Relaxed structures from a DFT study of these cases:
- a 2-atom Sb cluster on bare β-Si3N4(0001)
- a single Sb adatom on bare β-Si3N4(0001)
- a 3-atom Sb cluster on bare β-Si3N4(0001)
- a 4-atom Sb cluster on bare β-Si3N4(0001)
- a 5-atom Sb cluster on bare β-Si3N4(0001)
- a 6-atom Sb cluster on bare β-Si3N4(0001)

They can include metastable forms and reference structures, such as a clean host or a free molecule. Learned potentials proposed many of the starting structures, and made any amorphous part.

A slab (H18N60Sb2Si45), relaxed in PBEsol with the first 60 atoms held:
125
Lattice="13.1581 0 0 -6.5791 11.3953 0 0 0 25.8" pbc="T T F"
H 10.907 0.976 2
H 6.859 1.36 2
H 1.971 1.461 2
H 4.328 4.775 2
H 0.28 5.159 2
H 8.55 5.26 2
H -2.251 8.573 2
H 6.859 8.957 2
H 1.971 9.058 2
H 4.547 1.866 2.36
H -0.658 2.726 2.36
H 9.269 3.005 2.36
H -2.032 5.664 2.36
H 5.922 6.525 2.36
H 2.69 6.803 2.36
H 4.547 9.463 2.36
H -0.657 10.323 2.36
H -3.889 10.601 2.36
N 8.772 0 3.197
Si 10.487 0.212 3.197
Si 7.731 1.379 3.197
Si 1.52 2.207 3.197
N -0.204 2.392 3.197
N 4.609 2.426 3.197
N 8.752 2.779 3.197
N 2.193 3.798 3.197
Si 3.908 4.011 3.197
Si 1.152 5.177 3.197
Si 8.099 6.006 3.197
N -1.97 6.225 3.197
N 6.376 6.19 3.197
N 2.173 6.577 3.197
N -4.386 7.597 3.197
Si -2.672 7.809 3.197
Si 7.731 8.975 3.197
Si 1.52 9.804 3.197
N -0.204 9.989 3.197
N 4.609 10.023 3.197
N -4.406 10.375 3.197
N 4.386 0 4.649
N 10.985 1.02 4.649
N 1.97 1.372 4.649
N 6.782 1.406 4.649
Si 5.059 1.591 4.649
Si -1.152 2.42 4.649
Si 9.251 3.586 4.649
N -2.193 3.798 4.649
N 4.406 4.818 4.649
N 0.203 5.205 4.649
N 8.549 5.171 4.649
Si -1.52 5.39 4.649
Si 5.427 6.218 4.649
Si 2.672 7.384 4.649
N 4.386 7.597 4.649
N -2.173 8.617 4.649
N 1.97 8.969 4.649
N 6.782 9.003 4.649
Si 5.059 9.188 4.649
Si -1.152 10.017 4.649
Si -3.908 11.183 4.649
Si 10.497 0.191 6.079
Si 7.746 1.392 6.099
Si 1.494 2.196 6.083
N -0.227 2.341 6.12
N 4.636 2.422 6.126
N 8.763 2.79 6.107
N 2.18 3.793 6.132
Si 3.901 3.995 6.063
Si 1.161 5.205 6.079
Si 8.071 5.987 6.122
N -1.914 6.221 6.121
N 6.349 6.168 6.108
N 2.15 6.62 6.117
N -4.38 7.587 6.135
Si -2.657 7.788 6.087
Si 7.742 8.984 6.082
Si 1.48 9.796 6.085
N -0.249 9.956 6.133
N 4.655 10.024 6.112
N -4.421 10.415 6.119
N 2.189 11.382 6.135
N 4.303 4.871 7.496
N 6.795 8.891 7.541
N 10.891 1.05 7.552
N 2.069 1.444 7.569
N 6.821 1.366 7.564
Si 5.102 1.574 7.6
Si -1.159 2.404 7.64
Si 9.287 3.603 7.579
N -2.164 3.804 7.581
N 0.242 5.13 7.561
N 8.56 5.181 7.576
Si -1.498 5.393 7.648
Si 5.423 6.254 7.624
Si 2.67 7.407 7.638
N 4.368 7.619 7.567
N -2.273 8.617 7.579
N 1.996 9.02 7.561
Si 5.073 9.192 7.638
N 4.382 0.011 7.657
Si -1.177 9.987 7.673
Si -3.923 11.168 7.66
Si 1.349 2.371 8.796
Si 3.901 3.934 8.821
Si 1.38 5.266 8.809
Si -2.79 7.522 8.806
Si 7.948 8.965 8.793
Si 1.337 9.964 8.814
Si 3.833 11.368 8.783
Si 7.736 1.435 9.048
N 8.834 2.749 8.999
N -4.421 10.356 9.046
N -0.235 2.409 9.061
N 4.758 2.528 9.058
Si 7.881 5.873 9.064
N 6.247 6.109 9.052
N -1.931 6.181 9.07
N 2.24 6.6 9.07
N -0.251 9.993 9.083
N 4.635 9.998 9.051
N 2.23 3.802 9.297
N 8.713 7.507 9.299
N 2.186 11.388 9.294
Sb 8.399 3.903 10.713
Sb 5.993 2.189 10.798

A slab (H18N60Sb2Si45), relaxed in rev-vdW-DF2 with the first 60 atoms held:
125
Lattice="13.1581 0 0 -6.5791 11.3953 0 0 0 25.8" pbc="T T F"
H 10.907 0.976 2
H 6.859 1.36 2
H 1.971 1.461 2
H 4.328 4.775 2
H 0.28 5.159 2
H 8.55 5.26 2
H -2.251 8.573 2
H 6.859 8.957 2
H 1.971 9.058 2
H 4.547 1.866 2.36
H -0.658 2.726 2.36
H 9.269 3.005 2.36
H -2.032 5.664 2.36
H 5.922 6.525 2.36
H 2.69 6.803 2.36
H 4.547 9.463 2.36
H -0.657 10.323 2.36
H -3.889 10.601 2.36
N 8.772 0 3.197
Si 10.487 0.212 3.197
Si 7.731 1.379 3.197
Si 1.52 2.207 3.197
N -0.204 2.392 3.197
N 4.609 2.426 3.197
N 8.752 2.779 3.197
N 2.193 3.798 3.197
Si 3.908 4.011 3.197
Si 1.152 5.177 3.197
Si 8.099 6.006 3.197
N -1.97 6.225 3.197
N 6.376 6.19 3.197
N 2.173 6.577 3.197
N -4.386 7.597 3.197
Si -2.672 7.809 3.197
Si 7.731 8.975 3.197
Si 1.52 9.804 3.197
N -0.204 9.989 3.197
N 4.609 10.023 3.197
N -4.406 10.375 3.197
N 4.386 0 4.649
N 10.985 1.02 4.649
N 1.97 1.372 4.649
N 6.782 1.406 4.649
Si 5.059 1.591 4.649
Si -1.152 2.42 4.649
Si 9.251 3.586 4.649
N -2.193 3.798 4.649
N 4.406 4.818 4.649
N 0.203 5.205 4.649
N 8.549 5.171 4.649
Si -1.52 5.39 4.649
Si 5.427 6.218 4.649
Si 2.672 7.384 4.649
N 4.386 7.597 4.649
N -2.173 8.617 4.649
N 1.97 8.969 4.649
N 6.782 9.003 4.649
Si 5.059 9.188 4.649
Si -1.152 10.017 4.649
Si -3.908 11.183 4.649
Si 10.499 0.191 6.085
Si 7.745 1.393 6.105
Si 1.493 2.197 6.088
N -0.229 2.341 6.127
N 4.638 2.422 6.132
N 8.762 2.793 6.113
N 2.18 3.794 6.128
Si 3.902 3.995 6.069
Si 1.16 5.207 6.085
Si 8.071 5.985 6.127
N -1.914 6.219 6.127
N 6.347 6.167 6.114
N 2.152 6.621 6.123
N -4.38 7.586 6.136
Si -2.656 7.787 6.093
Si 7.743 8.985 6.088
Si 1.479 9.795 6.091
N -0.25 9.957 6.139
N 4.657 10.023 6.119
N -4.42 10.418 6.127
N 2.189 11.382 6.135
N 4.303 4.866 7.508
N 10.896 1.04 7.566
N 2.06 1.448 7.581
N 6.825 1.367 7.577
Si 5.106 1.578 7.61
Si 9.28 3.605 7.591
N -2.167 3.803 7.593
N 0.245 5.135 7.575
N 8.554 5.185 7.59
Si 5.42 6.247 7.632
Si 2.67 7.411 7.647
N 4.37 7.618 7.575
N -2.274 8.614 7.591
N 6.803 8.897 7.554
N 1.992 9.021 7.572
Si 5.08 9.191 7.649
N 4.383 0.013 7.667
Si -1.162 2.401 7.652
Si -1.495 5.393 7.658
Si -1.179 9.984 7.683
Si -3.925 11.177 7.671
Si 1.353 2.359 8.832
Si 1.364 5.273 8.845
Si -2.78 7.534 8.839
Si 7.938 8.98 8.827
Si 1.339 9.945 8.847
Si 3.846 11.371 8.817
Si 3.911 3.948 8.854
N 8.825 2.75 9.015
Si 7.735 1.43 9.067
N -0.236 2.414 9.078
N 4.758 2.53 9.075
Si 7.882 5.873 9.09
N 6.244 6.099 9.066
N -1.933 6.179 9.086
N 2.244 6.602 9.085
N -0.253 9.99 9.099
N 4.642 9.993 9.069
N -4.421 10.369 9.065
N 2.231 3.806 9.312
N 8.714 7.516 9.315
N 2.189 11.381 9.309
Sb 5.985 2.155 10.838
Sb 8.433 3.91 10.756

A slab (H18N60Sb2Si45), relaxed in PBEsol with the first 60 atoms held:
125
Lattice="13.1581 0 0 -6.5791 11.3953 0 0 0 25.8" pbc="T T F"
H 10.907 0.976 2
H 6.859 1.36 2
H 1.971 1.461 2
H 4.328 4.775 2
H 0.28 5.159 2
H 8.55 5.26 2
H -2.251 8.573 2
H 6.859 8.957 2
H 1.971 9.058 2
H 4.547 1.866 2.36
H -0.658 2.726 2.36
H 9.269 3.005 2.36
H -2.032 5.664 2.36
H 5.922 6.525 2.36
H 2.69 6.803 2.36
H 4.547 9.463 2.36
H -0.657 10.323 2.36
H -3.889 10.601 2.36
N 8.772 0 3.197
Si 10.487 0.212 3.197
Si 7.731 1.379 3.197
Si 1.52 2.207 3.197
N -0.204 2.392 3.197
N 4.609 2.426 3.197
N 8.752 2.779 3.197
N 2.193 3.798 3.197
Si 3.908 4.011 3.197
Si 1.152 5.177 3.197
Si 8.099 6.006 3.197
N -1.97 6.225 3.197
N 6.376 6.19 3.197
N 2.173 6.577 3.197
N -4.386 7.597 3.197
Si -2.672 7.809 3.197
Si 7.731 8.975 3.197
Si 1.52 9.804 3.197
N -0.204 9.989 3.197
N 4.609 10.023 3.197
N -4.406 10.375 3.197
N 4.386 0 4.649
N 10.985 1.02 4.649
N 1.97 1.372 4.649
N 6.782 1.406 4.649
Si 5.059 1.591 4.649
Si -1.152 2.42 4.649
Si 9.251 3.586 4.649
N -2.193 3.798 4.649
N 4.406 4.818 4.649
N 0.203 5.205 4.649
N 8.549 5.171 4.649
Si -1.52 5.39 4.649
Si 5.427 6.218 4.649
Si 2.672 7.384 4.649
N 4.386 7.597 4.649
N -2.173 8.617 4.649
N 1.97 8.969 4.649
N 6.782 9.003 4.649
Si 5.059 9.188 4.649
Si -1.152 10.017 4.649
Si -3.908 11.183 4.649
N 8.776 0.004 6.136
Si 10.51 0.191 6.083
Si 7.744 1.408 6.082
Si 1.492 2.207 6.081
N -0.232 2.351 6.12
N 4.66 2.423 6.121
N 8.733 2.823 6.122
N 2.195 3.8 6.13
Si 3.923 3.994 6.084
Si 1.159 5.201 6.084
Si 8.075 6.01 6.08
N -1.928 6.215 6.114
N 6.346 6.157 6.117
N 2.155 6.622 6.121
N -4.391 7.604 6.128
Si -2.656 7.783 6.105
Si 7.742 9.004 6.085
Si 1.505 9.809 6.073
N -0.218 9.969 6.111
N 4.653 10.014 6.123
N -4.422 10.426 6.123
N 0.222 5.113 7.55
N 8.616 5.24 7.546
N 4.389 0.009 7.61
N 10.899 1.041 7.558
N 6.811 1.314 7.565
N 2.033 1.446 7.56
Si 5.074 1.598 7.648
Si -1.166 2.42 7.646
Si 9.256 3.618 7.643
N -2.191 3.8 7.592
N 4.318 4.845 7.559
Si 2.673 7.391 7.648
N 4.387 7.598 7.604
N -2.241 8.629 7.559
N 6.816 8.946 7.568
N 2.013 9.032 7.555
Si -1.194 10.001 7.576
Si -3.915 11.205 7.649
Si -1.524 5.4 7.656
Si 5.428 6.211 7.651
Si 5.079 9.181 7.653
Si 7.953 1.492 8.813
Si 1.327 2.369 8.806
Si 3.857 3.783 8.806
Si 1.349 5.273 8.81
Si 7.953 6.193 8.794
Si -5.173 9.045 8.81
Si 1.368 9.977 8.795
Si 3.869 11.386 8.813
Si -2.577 7.7 9.011
N -0.25 9.947 9.035
N -0.258 2.372 9.07
N 4.64 2.4 9.067
N 8.783 2.84 9.071
N -1.913 6.211 9.056
N 6.361 6.187 9.051
N 2.17 6.634 9.069
N 4.598 9.977 9.068
N -4.385 10.432 9.075
N 8.76 0.017 9.309
N 2.183 3.81 9.296
N -4.355 7.608 9.295
Sb -1.625 9.389 10.791
Sb -0.842 10.188 13.029

A slab (H18N60Sb2Si45), relaxed in rev-vdW-DF2 with the first 60 atoms held:
125
Lattice="13.1581 0 0 -6.5791 11.3953 0 0 0 25.8" pbc="T T F"
H 10.907 0.976 2
H 6.859 1.36 2
H 1.971 1.461 2
H 4.328 4.775 2
H 0.28 5.159 2
H 8.55 5.26 2
H -2.251 8.573 2
H 6.859 8.957 2
H 1.971 9.058 2
H 4.547 1.866 2.36
H -0.658 2.726 2.36
H 9.269 3.005 2.36
H -2.032 5.664 2.36
H 5.922 6.525 2.36
H 2.69 6.803 2.36
H 4.547 9.463 2.36
H -0.657 10.323 2.36
H -3.889 10.601 2.36
N 8.772 0 3.197
Si 10.487 0.212 3.197
Si 7.731 1.379 3.197
Si 1.52 2.207 3.197
N -0.204 2.392 3.197
N 4.609 2.426 3.197
N 8.752 2.779 3.197
N 2.193 3.798 3.197
Si 3.908 4.011 3.197
Si 1.152 5.177 3.197
Si 8.099 6.006 3.197
N -1.97 6.225 3.197
N 6.376 6.19 3.197
N 2.173 6.577 3.197
N -4.386 7.597 3.197
Si -2.672 7.809 3.197
Si 7.731 8.975 3.197
Si 1.52 9.804 3.197
N -0.204 9.989 3.197
N 4.609 10.023 3.197
N -4.406 10.375 3.197
N 4.386 0 4.649
N 10.985 1.02 4.649
N 1.97 1.372 4.649
N 6.782 1.406 4.649
Si 5.059 1.591 4.649
Si -1.152 2.42 4.649
Si 9.251 3.586 4.649
N -2.193 3.798 4.649
N 4.406 4.818 4.649
N 0.203 5.205 4.649
N 8.549 5.171 4.649
Si -1.52 5.39 4.649
Si 5.427 6.218 4.649
Si 2.672 7.384 4.649
N 4.386 7.597 4.649
N -2.173 8.617 4.649
N 1.97 8.969 4.649
N 6.782 9.003 4.649
Si 5.059 9.188 4.649
Si -1.152 10.017 4.649
Si -3.908 11.183 4.649
N 8.776 0.004 6.136
Si 10.51 0.19 6.089
Si 7.744 1.41 6.089
Si 1.491 2.207 6.087
N -0.234 2.351 6.125
N 4.66 2.42 6.127
N 8.735 2.826 6.128
N 2.194 3.8 6.13
Si 3.924 3.992 6.09
Si 1.158 5.202 6.09
Si 8.074 6.008 6.087
N -1.927 6.213 6.122
N 6.344 6.157 6.124
N 2.156 6.624 6.127
N -4.39 7.604 6.13
Si -2.654 7.783 6.112
Si 7.742 9.004 6.09
Si 1.504 9.809 6.078
N -0.221 9.969 6.116
N 4.653 10.012 6.129
N -4.421 10.427 6.129
N 4.389 0.006 7.62
N 10.902 1.034 7.57
N 6.816 1.321 7.578
N 2.026 1.448 7.572
N -2.191 3.799 7.6
N 4.319 4.836 7.573
N 0.228 5.117 7.563
N 8.609 5.242 7.561
N 4.387 7.597 7.612
N -2.239 8.623 7.574
N 6.819 8.947 7.579
N 2.011 9.036 7.565
Si -1.192 9.996 7.587
Si 5.079 1.596 7.659
Si -1.168 2.415 7.656
Si 9.253 3.621 7.654
Si -1.518 5.399 7.668
Si 5.424 6.205 7.662
Si 2.67 7.397 7.658
Si 5.083 9.18 7.662
Si -3.918 11.209 7.659
Si 10.462 0 8.848
Si 7.938 1.496 8.85
Si 1.33 2.355 8.841
Si 3.868 3.789 8.841
Si 1.337 5.279 8.845
Si 7.95 6.178 8.829
Si -5.19 9.049 8.843
Si 1.375 9.961 8.829
Si -2.575 7.697 9.033
N -0.247 9.957 9.048
N -0.261 2.376 9.085
N 4.637 2.393 9.085
N 8.787 2.839 9.086
N -1.909 6.206 9.074
N 6.353 6.185 9.069
N 2.17 6.638 9.085
N 4.6 9.973 9.083
N -4.388 10.433 9.089
N 8.764 0.016 9.321
N 2.183 3.81 9.311
N -4.36 7.606 9.309
Sb -1.654 9.419 10.835
Sb -0.879 10.312 13.06

A slab (H18N60Sb3Si45, net moment 1 μB), relaxed in r2SCAN+rVV10 with the first 60 atoms held:
126
Lattice="13.1581 0 0 -6.5791 11.3953 0 0 0 25.8" pbc="T T F"
H 10.907 0.976 2
H 6.859 1.36 2
H 1.971 1.461 2
H 4.328 4.775 2
H 0.28 5.159 2
H 8.55 5.26 2
H -2.251 8.573 2
H 6.859 8.957 2
H 1.971 9.058 2
H 4.547 1.866 2.36
H -0.658 2.726 2.36
H 9.269 3.005 2.36
H -2.032 5.664 2.36
H 5.922 6.525 2.36
H 2.69 6.803 2.36
H 4.547 9.463 2.36
H -0.657 10.323 2.36
H -3.889 10.601 2.36
N 8.772 0 3.197
Si 10.487 0.212 3.197
Si 7.731 1.379 3.197
Si 1.52 2.207 3.197
N -0.204 2.392 3.197
N 4.609 2.426 3.197
N 8.752 2.779 3.197
N 2.193 3.798 3.197
Si 3.908 4.011 3.197
Si 1.152 5.177 3.197
Si 8.099 6.006 3.197
N -1.97 6.225 3.197
N 6.376 6.19 3.197
N 2.173 6.577 3.197
N -4.386 7.597 3.197
Si -2.672 7.809 3.197
Si 7.731 8.975 3.197
Si 1.52 9.804 3.197
N -0.204 9.989 3.197
N 4.609 10.023 3.197
N -4.406 10.375 3.197
N 4.386 0 4.649
N 10.985 1.02 4.649
N 1.97 1.372 4.649
N 6.782 1.406 4.649
Si 5.059 1.591 4.649
Si -1.152 2.42 4.649
Si 9.251 3.586 4.649
N -2.193 3.798 4.649
N 4.406 4.818 4.649
N 0.203 5.205 4.649
N 8.549 5.171 4.649
Si -1.52 5.39 4.649
Si 5.427 6.218 4.649
Si 2.672 7.384 4.649
N 4.386 7.597 4.649
N -2.173 8.617 4.649
N 1.97 8.969 4.649
N 6.782 9.003 4.649
Si 5.059 9.188 4.649
Si -1.152 10.017 4.649
Si -3.908 11.183 4.649
Si 10.504 0.174 6.067
Si 7.734 1.354 6.062
Si 1.496 2.208 6.081
N -0.24 2.363 6.12
N 4.649 2.413 6.115
N 8.729 2.775 6.074
N 2.181 3.799 6.134
Si 3.919 3.996 6.08
Si 1.166 5.22 6.108
Si 8.063 6.032 6.077
N -1.961 6.196 6.118
N 6.354 6.16 6.1
N 2.172 6.614 6.103
N -4.379 7.616 6.107
Si -2.663 7.785 6.096
Si 7.751 9.01 6.07
Si 1.51 9.778 6.11
N -0.218 9.973 6.118
N 4.663 10.019 6.112
N -4.4 10.422 6.119
N 2.199 11.382 6.12
N 10.888 1.026 7.546
Si 9.203 3.635 7.478
N 4.33 4.843 7.529
N 8.607 5.233 7.496
N 6.828 8.944 7.535
N 6.831 1.347 7.565
N 2.005 1.438 7.565
Si -1.16 2.365 7.637
N 10.932 3.766 7.637
N 0.209 5.199 7.574
Si -1.5 5.338 7.564
Si 2.729 7.386 7.621
N 4.436 7.595 7.564
N -2.162 8.54 7.575
N 2.034 9.011 7.551
Si 5.103 9.164 7.628
Si -1.163 9.985 7.597
N -2.172 11.387 7.628
Si 5.067 1.604 7.65
Si 5.456 6.199 7.653
Si -3.908 11.207 7.653
Si 8.007 1.425 8.765
Si 1.337 2.412 8.801
Si 3.824 3.829 8.787
Si -5.184 9.007 8.775
Si 3.882 11.346 8.791
N -0.256 2.382 9.044
N 4.609 2.44 9.027
N 8.74 2.885 8.975
Si 1.217 5.38 9.02
Si 8.002 5.982 8.991
N 6.381 6.099 9.025
N 2.272 6.611 9.004
N -0.18 9.878 9.021
N 4.662 9.977 9.039
N -4.366 10.37 9.033
N -2.08 6.058 9.095
Si -2.663 7.783 9.058
Si 1.532 9.691 9.065
N 8.774 7.577 9.238
N 8.801 0.017 9.264
N 2.16 3.842 9.273
Sb 9.774 4.433 10.211
Sb -0.621 6.131 10.74
Sb -1.08 9.011 10.714

A slab (H18N60Sb3Si45, net moment 1 μB), relaxed in r2SCAN+rVV10 with the first 60 atoms held:
126
Lattice="13.1581 0 0 -6.5791 11.3953 0 0 0 25.8" pbc="T T F"
H 10.907 0.976 2
H 6.859 1.36 2
H 1.971 1.461 2
H 4.328 4.775 2
H 0.28 5.159 2
H 8.55 5.26 2
H -2.251 8.573 2
H 6.859 8.957 2
H 1.971 9.058 2
H 4.547 1.866 2.36
H -0.658 2.726 2.36
H 9.269 3.005 2.36
H -2.032 5.664 2.36
H 5.922 6.525 2.36
H 2.69 6.803 2.36
H 4.547 9.463 2.36
H -0.657 10.323 2.36
H -3.889 10.601 2.36
N 8.772 0 3.197
Si 10.487 0.212 3.197
Si 7.731 1.379 3.197
Si 1.52 2.207 3.197
N -0.204 2.392 3.197
N 4.609 2.426 3.197
N 8.752 2.779 3.197
N 2.193 3.798 3.197
Si 3.908 4.011 3.197
Si 1.152 5.177 3.197
Si 8.099 6.006 3.197
N -1.97 6.225 3.197
N 6.376 6.19 3.197
N 2.173 6.577 3.197
N -4.386 7.597 3.197
Si -2.672 7.809 3.197
Si 7.731 8.975 3.197
Si 1.52 9.804 3.197
N -0.204 9.989 3.197
N 4.609 10.023 3.197
N -4.406 10.375 3.197
N 4.386 0 4.649
N 10.985 1.02 4.649
N 1.97 1.372 4.649
N 6.782 1.406 4.649
Si 5.059 1.591 4.649
Si -1.152 2.42 4.649
Si 9.251 3.586 4.649
N -2.193 3.798 4.649
N 4.406 4.818 4.649
N 0.203 5.205 4.649
N 8.549 5.171 4.649
Si -1.52 5.39 4.649
Si 5.427 6.218 4.649
Si 2.672 7.384 4.649
N 4.386 7.597 4.649
N -2.173 8.617 4.649
N 1.97 8.969 4.649
N 6.782 9.003 4.649
Si 5.059 9.188 4.649
Si -1.152 10.017 4.649
Si -3.908 11.183 4.649
Si 10.491 0.187 6.069
Si 7.731 1.395 6.108
Si 1.49 2.204 6.074
N -0.231 2.354 6.113
N 4.643 2.417 6.112
N 8.748 2.801 6.103
N 2.191 3.797 6.121
Si 3.921 3.987 6.069
Si 1.17 5.206 6.071
Si 8.064 6.003 6.093
N -1.922 6.217 6.114
N 6.344 6.157 6.11
N 2.159 6.619 6.113
N -4.382 7.593 6.122
Si -2.656 7.784 6.075
Si 7.746 8.996 6.073
Si 1.483 9.803 6.072
N -0.24 9.958 6.118
N 4.653 10.02 6.11
N -4.422 10.418 6.112
N 2.183 11.39 6.119
N 10.885 1.044 7.537
Si 9.289 3.615 7.55
N 4.317 4.839 7.537
N 0.243 5.137 7.547
N 6.813 8.914 7.537
N 2.006 9.029 7.542
N 4.377 -0.001 7.599
N 2.013 1.438 7.554
N 6.81 1.377 7.578
Si 5.077 1.577 7.622
Si -1.169 2.395 7.629
N -2.169 3.804 7.578
N 8.588 5.212 7.554
Si -1.486 5.387 7.632
Si 5.41 6.225 7.63
Si 2.671 7.416 7.633
N 4.379 7.607 7.579
N -2.252 8.616 7.556
Si 5.085 9.182 7.632
Si -1.178 10.002 7.643
Si -3.919 11.198 7.641
Si 1.32 2.364 8.792
Si 3.846 3.796 8.777
Si 1.373 5.281 8.797
Si -2.729 7.555 8.795
Si -5.202 9.024 8.784
Si 1.341 9.966 8.788
Si 3.848 11.364 8.768
Si 7.929 6.037 8.934
N -0.259 2.381 9.046
N 4.603 2.403 9.03
N 8.78 2.788 8.96
N -1.938 6.181 9.045
N 6.322 6.184 9.022
N 2.195 6.629 9.046
N -0.243 9.998 9.043
N 4.657 10.008 9.029
N -4.406 10.393 9.033
Si 7.724 1.436 9.055
N 2.197 11.39 9.232
N 2.178 3.808 9.264
N 8.766 7.57 9.267
Sb 8.418 3.959 10.623
Sb 6.442 2.019 11.228
Sb 9.12 2.005 12.485

A slab (H18N60Sb3Si45, net moment 1 μB), relaxed in PBEsol with the first 60 atoms held:
126
Lattice="13.1581 0 0 -6.5791 11.3953 0 0 0 25.8" pbc="T T F"
H 10.907 0.976 2
H 6.859 1.36 2
H 1.971 1.461 2
H 4.328 4.775 2
H 0.28 5.159 2
H 8.55 5.26 2
H -2.251 8.573 2
H 6.859 8.957 2
H 1.971 9.058 2
H 4.547 1.866 2.36
H -0.658 2.726 2.36
H 9.269 3.005 2.36
H -2.032 5.664 2.36
H 5.922 6.525 2.36
H 2.69 6.803 2.36
H 4.547 9.463 2.36
H -0.657 10.323 2.36
H -3.889 10.601 2.36
N 8.772 0 3.197
Si 10.487 0.212 3.197
Si 7.731 1.379 3.197
Si 1.52 2.207 3.197
N -0.204 2.392 3.197
N 4.609 2.426 3.197
N 8.752 2.779 3.197
N 2.193 3.798 3.197
Si 3.908 4.011 3.197
Si 1.152 5.177 3.197
Si 8.099 6.006 3.197
N -1.97 6.225 3.197
N 6.376 6.19 3.197
N 2.173 6.577 3.197
N -4.386 7.597 3.197
Si -2.672 7.809 3.197
Si 7.731 8.975 3.197
Si 1.52 9.804 3.197
N -0.204 9.989 3.197
N 4.609 10.023 3.197
N -4.406 10.375 3.197
N 4.386 0 4.649
N 10.985 1.02 4.649
N 1.97 1.372 4.649
N 6.782 1.406 4.649
Si 5.059 1.591 4.649
Si -1.152 2.42 4.649
Si 9.251 3.586 4.649
N -2.193 3.798 4.649
N 4.406 4.818 4.649
N 0.203 5.205 4.649
N 8.549 5.171 4.649
Si -1.52 5.39 4.649
Si 5.427 6.218 4.649
Si 2.672 7.384 4.649
N 4.386 7.597 4.649
N -2.173 8.617 4.649
N 1.97 8.969 4.649
N 6.782 9.003 4.649
Si 5.059 9.188 4.649
Si -1.152 10.017 4.649
Si -3.908 11.183 4.649
Si 10.505 0.179 6.076
Si 7.728 1.351 6.071
Si 1.497 2.202 6.091
N -0.241 2.362 6.128
N 4.649 2.416 6.12
N 8.729 2.771 6.079
N 2.18 3.796 6.147
Si 3.918 4 6.088
Si 1.161 5.216 6.116
Si 8.069 6.03 6.085
N -1.963 6.198 6.121
N 6.356 6.158 6.106
N 2.171 6.611 6.11
N -4.379 7.617 6.119
Si -2.662 7.792 6.104
Si 7.748 9.009 6.078
Si 1.515 9.776 6.117
N -0.215 9.974 6.122
N 4.663 10.02 6.119
N -4.401 10.422 6.125
N 2.2 11.382 6.136
Si 9.2 3.623 7.496
N 4.326 4.857 7.536
N 8.618 5.232 7.508
N 6.822 8.942 7.545
N 10.887 1.029 7.561
N 6.821 1.34 7.575
N 2.008 1.43 7.577
N 0.206 5.195 7.587
Si -1.507 5.345 7.573
Si 2.73 7.376 7.63
N 4.438 7.59 7.573
N -2.159 8.547 7.586
N 2.045 9.005 7.559
Si 5.094 9.166 7.638
Si -1.154 9.991 7.608
N -2.172 11.388 7.638
Si 5.057 1.61 7.661
Si -1.152 2.367 7.654
N 10.932 3.766 7.663
Si 5.47 6.201 7.665
Si -3.906 11.195 7.664
Si 8.012 1.406 8.77
Si 1.343 2.42 8.811
Si 3.819 3.84 8.799
Si -5.181 8.993 8.785
Si 3.875 11.337 8.802
N 8.739 2.873 8.999
Si 1.208 5.383 9.039
Si 8.012 5.966 9.015
N 2.263 6.63 9.038
N -0.172 9.884 9.04
N -0.255 2.387 9.075
N 4.591 2.437 9.05
N -2.075 6.073 9.107
N 6.383 6.091 9.052
Si -2.662 7.804 9.081
Si 1.545 9.665 9.09
N 4.656 9.961 9.07
N -4.344 10.352 9.057
N 2.157 3.855 9.307
N 8.774 7.568 9.277
N 2.219 11.393 9.302
Sb 9.824 4.434 10.204
Sb -1.063 9.015 10.734
Sb -0.635 6.133 10.752
